[SevenNet-0 (machine-learned potential)] CuAgCo2 (Cm) (remark: doubtful: it relaxed to a cell whose proportions differ from the given one's by over 8%; without LO-TO splitting): highest Γ-point phonon frequency = 245 cm⁻¹